Calculated properties

Tl3YNp2Te6 [C2/m] | r²SCAN+rVV10 | energy above hull 0.0 meV/atom | cohesive energy 4.11 eV/atom | density 7.63 g/cm³